First-principles data

LaVN3 in P1, no. 1 by HSE → calculated VBM–CBM gap 1.62 eV
InO in I4/mmm, no. 139 by HSE → calculated VBM–CBM gap 1.64 eV
BeSiSb2 in I-42d by r²SCAN+rVV10 → calculated VBM–CBM gap 0.58 eV
sphalerite ZnSe by DD-r²SCANH with spin-orbit coupling → calculated VBM–CBM gap 2.68 eV; vs experimental value: band gap 2.7 eV (bulk)
LaTaN3 in P21/c, no. 14 by HSE → calculated VBM–CBM gap 1.43 eV
CuCdAlTe3 in Cm, no. 8 by DD-RSH-CAM with spin-orbit coupling → calculated VBM–CBM gap 1.67 eV
Fe3Co2Ga3 in R3m by r²SCAN → calculated VBM–CBM gap 0.00 eV
AuAs2 in Pa-3, no. 205 by r²SCAN → calculated VBM–CBM gap 0.00 eV